Simulation summary

LAK on r2SCAN geometries run on a-InGaO (In:Ga = 3:1), 18 Ga atoms, non-defective cell, melt-quench realization 7 (remark: such values missed their lab check; a learned potential made the glass) finished: mean size of the quadrupole coupling C_Q of ⁷¹Ga (over all) = 16.4 MHz, mean size of the quadrupole coupling C_Q of ⁷¹Ga (over the 10 bonded to 4 O) = 14.4 MHz, mean size of the quadrupole coupling C_Q of ⁷¹Ga (over the 6 bonded to 5 O) = 20.6 MHz